Simulation summary

optB88-vdW//rev-vdW-DF2 predicts that the step in which adsorbed CH3C(C)CC(CH2)CH2 and adsorbed O react to give adsorbed CH3C(C)CC(CH)CH2 and adsorbed OH on Ru(10-15) (remark: not checked against measurements) has a ΔE_rxn (species adsorbed separately) of 0.35 eV.
optB88-vdW//r2SCAN+rVV10 predicts that the reaction C4H10O3P* + H2O → BuPO3H2 + OH* at a full inhibitor layer of butylphosphonic acid (bound by BuPO3H2 → PC4H10O3* + ½ H2; 5.9 per nm²) on clean Mo(110) surface (in-plane cell area 1.54 nm²) (remark: r2SCAN+rVV10 missed its lab check on layers' densities and losses) has an E(adsorbed products) − E(separated reactants) of 0.56 eV, a ΔE, separated reactants → separated products of 0.74 eV, a reaction energy from the separated reactants to the separated products, with the surface annealed of 0.40 eV and a byproduct desorption energy, E_des of 0.18 eV.